Simulation summary

Formula, Symmetry, System, Functional, Volume [Å³ per atom]
Pt₂Ti₂S₆TeSe, "Cm, monoclinic", -, r²SCAN+D3(BJ), 20.4
RhPt, "Pmmn, orthorhombic", -, vdW-DF-cx, 14.4
B₂PSb, "R3m, rhombohedral", at a pressure of 12 GPa, PET-OMAD-S (machine-learned potential), 13.4
MoHfC, "P31m, trigonal", -, r2SCAN meta-GGA, 14.0
Ga₂MgSiN₄, "I4̄2m, tetragonal", -, r2SCAN meta-GGA, 10.9
BaHN, "I4mm, tetragonal", -, HSE06 hybrid DFT, 17.3
Nb2N, R-3m, at 8 GPa, HSE06 hybrid DFT, 13.0
Bi₂HgInAs₂, "Pm, monoclinic", -, GGA-PBEsol, 26.3